When IrSi (Pnma) is measured, the density is 13.1 g/cm³. With r²SCAN, we obtain for MnP-type IrSi [Pnma] a mass per unit volume of 12.95 g/cm3, an E_compound − E_competing phases of -28 meV per atom, a cohesive energy of 6.63 eV/atom and a density of states at the Fermi level of 0.35 per eV per atom.
Calculations on KNb12C8Se8 [P3m1] with r²SCAN yield a mass per unit volume of 5.97 g/cm3, an E_compound − E_competing phases of 49 meV per atom, a cohesive energy of 6.31 eV/atom and a density of states at the Fermi level of 0.37 per eV per atom.
With r²SCAN, we obtain for BiKO6Te [P312] a mass per unit volume of 5.20 g/cm3 and a cohesive energy of 3.71 eV/atom.
With r²SCAN, we obtain for AlCaO6PbTa [R3] a mass per unit volume of 7.86 g/cm3, an E_compound − E_competing phases of 46 meV per atom and a cohesive energy of 6.22 eV/atom.
With LAK, we obtain for Al2Be11P24Si11 [C2] a mass per unit volume of 2.42 g/cm3 and an E_compound − E_competing phases of 34 meV per atom.
With r²SCAN+U, we obtain for Al2GeNiO6 [P-3m1] a mass per unit volume of 4.81 g/cm3 and an E_compound − E_competing phases of 116 meV per atom.
In the lab, AlC2Hf3 (P63/mmc) shows a density of 10.65 g/cm³ (theoretical density from lattice parameters). With r²SCAN, we obtain for AlC2Hf3 [R-3m] a mass per unit volume of 10.65 g/cm3, an E_compound − E_competing phases of 13 meV per atom, a cohesive energy of 7.20 eV/atom and a density of states at the Fermi level of 0.21 per eV per atom.
With r²SCAN, we obtain for Si2Ta3Ti [F222] a mass per unit volume of 11.27 g/cm3, an E_compound − E_competing phases of 10 meV per atom, a cohesive energy of 6.96 eV/atom and a density of states at the Fermi level of 0.65 per eV per atom.
With r²SCAN+rVV10, we obtain for Ga31Sb16Sn8Te8W [Cm] a mass per unit volume of 5.61 g/cm3, an E_compound − E_competing phases of 89 meV per atom and a cohesive energy of 3.17 eV/atom.
Calculations on Al4CuRaSi2 [R-3m] with r²SCAN yield a mass per unit volume of 4.40 g/cm3, a cohesive energy of 3.86 eV/atom and a density of states at the Fermi level of 0.221 per eV per atom.
Calculations on CaCo2O4 [P2/m] with r²SCAN+rVV10 yield a mass per unit volume of 5.02 g/cm3, an E_compound − E_competing phases of 73 meV per atom and a cohesive energy of 5.29 eV/atom.
With r²SCAN, we obtain for FePt2 [Immm] a mass per unit volume of 17.05 g/cm3, a cohesive energy of 5.62 eV/atom and a density of states at the Fermi level of 0.57 per eV per atom.
In experiments on NiP2 (C2/c), the density is 4.576 g/cm³ (x-ray). Calculations on monoclinic NiP2 [C2/c] with r²SCAN yield a mass per unit volume of 4.55 g/cm3, an E_compound − E_competing phases of 20 meV per atom and a cohesive energy of 4.22 eV/atom.
Calculations on MoScW2 [P4/nmm] with GGA-PBEsol yield a mass per unit volume of 12.26 g/cm3, an E_compound − E_competing phases of 13 meV per atom and a density of states at the Fermi level of 0.58 per eV per atom.
With r²SCAN, we obtain for C8Hf2O8YZr10 [C2/m] a mass per unit volume of 6.50 g/cm3, an E_compound − E_competing phases of 102 meV per atom, a cohesive energy of 7.54 eV/atom and a density of states at the Fermi level of 0.11 per eV per atom.
Calculations on aluminum orthovanadate [P3121] with r²SCAN yield a mass per unit volume of 2.53 g/cm3, an E_compound − E_competing phases of 32 meV per atom and a cohesive energy of 6.10 eV/atom.